Crystal, Space group, System, Method, Remark, Result
SrAu2ZnSn, I-4m2, -, GGA-PBEsol, -, "min. optical phonon freq. at Γ (imag. as negative) 45.41 cm⁻¹; ρ_ab (phonon-limited, 300 K) 24.18 micro-ohm cm; c-axis electron-phonon resistivity at room temperature 36.88 micro-ohm cm; electron-phonon coupling strength λ 0.657; electron mean free path at room temperature 5.126 nm"
MgZn5S2Se4, Cm, -1.5% uniaxial strain parallel to [001], GGA-PBEsol, -, min. optical phonon freq. at Γ (imag. as negative) 46.98 cm⁻¹; average high-frequency dielectric constant 6.428; directionally averaged long-wavelength refractive index 2.535
Y2TiIn2, Immm, -, GGA-PBEsol, -, min. optical phonon freq. at Γ (imag. as negative) 60.13 cm⁻¹
Ba2LaNbO6, C2/m, +1% uniaxial strain parallel to [010], r²SCAN+D3(BJ), -, min. optical phonon freq. at Γ (imag. as negative) 55.01 cm⁻¹; average high-frequency dielectric constant 4.490; directionally averaged long-wavelength refractive index 2.119
CsAuF6, R-3m, (0001) plane strained biaxially by -1%, PET-MAD-S 1.6 (machine-learned potential), -, min. optical phonon freq. at Γ (imag. as negative) -63.06 cm⁻¹
Ir4PdAuZn6, I4/mmm, +2% uniaxial strain parallel to [001], GGA-PBEsol, -, min. optical phonon freq. at Γ (imag. as negative) 62.19 cm⁻¹
ordered Mg0.375Cd0.125Zn0.5Te, P3m1, -, GGA-PBEsol, -, min. optical phonon freq. at Γ (imag. as negative) 16.41 cm⁻¹
irarsite (IrAsS), P213, -, r²SCAN+D3(BJ), -, min. optical phonon freq. at Γ (imag. as negative) 131.5 cm⁻¹; average high-frequency dielectric constant 13.71; directionally averaged long-wavelength refractive index 3.703; Δn (n_e − n_o) 0.000
CrMo2Co6Zn3, Cmmm, on the lattice of CrMo2Ir6Zn3, GGA-PBEsol, -, min. optical phonon freq. at Γ (imag. as negative) 88.98 cm⁻¹
Cs2Te5, C2/m, lattice fixed to that of Rb2Te5, PET-OMAD-S (machine-learned potential), -, min. optical phonon freq. at Γ (imag. as negative) 52.25 cm⁻¹
Sr2SnS4, P21/m, -, r²SCAN, -, min. optical phonon freq. at Γ (imag. as negative) -69.17 cm⁻¹; average high-frequency dielectric constant 4.561; directionally averaged long-wavelength refractive index 2.136
Sr3Y2Ag2O5Se2, I4/mmm, -, GGA-PBEsol, -, min. optical phonon freq. at Γ (imag. as negative) -118.8 cm⁻¹
ordered Ba0.5Ca0.5AuAg, P-3m1, at 4 gigapascals, GGA-PBEsol, -, min. optical phonon freq. at Γ (imag. as negative) 53.42 cm⁻¹
AlBNAs, Amm2, -, rev-vdW-DF2, -, min. optical phonon freq. at Γ (imag. as negative) 195.7 cm⁻¹
chalcostibite CuSbS2, Pnma, -, HSE, -, min. optical phonon freq. at Γ (imag. as negative) 33.90 cm⁻¹
Ba2AlTaO6, Fm-3m, at 4 gigapascals, GGA-PBEsol, -, min. optical phonon freq. at Γ (imag. as negative) 140.2 cm⁻¹; average high-frequency dielectric constant 4.729; directionally averaged long-wavelength refractive index 2.175; Δn (n_e − n_o) 0.000
HfSnSe2Te2, P-3m1, -2.4% uniaxial strain along [0001], r²SCAN+D3(BJ), -, min. optical phonon freq. at Γ (imag. as negative) 25.14 cm⁻¹
Rb2Li2SiO4, C2/m, -, MACE-MPA-0 (machine-learned potential), -, min. optical phonon freq. at Γ (imag. as negative) -278.8 cm⁻¹
BaCu2Sn2, C2/m, -, HSE, -, min. optical phonon freq. at Γ (imag. as negative) 73.50 cm⁻¹
ordered In0.6Ga0.2Al0.2N, R3m, -, r²SCAN, -, min. optical phonon freq. at Γ (imag. as negative) 58.55 cm⁻¹
Co2PdSi2, P4/mbm, -, GGA-PBEsol, -, "min. optical phonon freq. at Γ (imag. as negative) 26.33 cm⁻¹; ρ_ab (phonon-limited, 300 K) 23.50 micro-ohm cm; c-axis electron-phonon resistivity at room temperature 12.33 micro-ohm cm; electron-phonon coupling strength λ 0.269; electron mean free path at room temperature 7.550 nm"
1T-TaSe2, P-3m1, "+1.6% strain along the [11-20] axis, no transverse cell relaxation", rVV10, -, min. optical phonon freq. at Γ (imag. as negative) 133.9 cm⁻¹
TiPd2, I4/mmm, -2% uniaxial strain parallel to [001], HSE, -, min. optical phonon freq. at Γ (imag. as negative) 142.4 cm⁻¹
Mg4SSe3, Pm-3m, -1.6% uniaxial strain along [110], r²SCAN, -, min. optical phonon freq. at Γ (imag. as negative) 73.92 cm⁻¹
Au2In, I4/mmm, -, MACE-MPA-0 (machine-learned potential), -, min. optical phonon freq. at Γ (imag. as negative) 68.00 cm⁻¹
Au5Sn2, P4/mmm, -, MACE-MPA-0 (machine-learned potential), -, min. optical phonon freq. at Γ (imag. as negative) 31.04 cm⁻¹
SrScCuTe3, Cmcm, -, PET-OMAD-S (machine-learned potential), -, min. optical phonon freq. at Γ (imag. as negative) 40.16 cm⁻¹
NaCdP, P63/mmc, -, vdW-DF, -, min. optical phonon freq. at Γ (imag. as negative) -75.98 cm⁻¹
ZrCdCu, P-6m2, -, GGA-PBEsol, -, "min. optical phonon freq. at Γ (imag. as negative) 74.93 cm⁻¹; ρ_ab (phonon-limited, 300 K) 106.1 micro-ohm cm; electron-phonon coupling strength λ 0.609; electron mean free path at room temperature 3.572 nm"
F, R-3m, -, LDA, -, min. optical phonon freq. at Γ (imag. as negative) 46.79 cm⁻¹
γ-TiAl, P4/mmm, +2.4% shear strain between [001] and [110], LDA, -, min. optical phonon freq. at Γ (imag. as negative) 268.3 cm⁻¹
Fe5Ni, P4/mmm, -, HISS, "not the ground state; doubtful: the run may have ended in a false, metastable or unconverged electronic or spin state", min. optical phonon freq. at Γ (imag. as negative) -455.6 cm⁻¹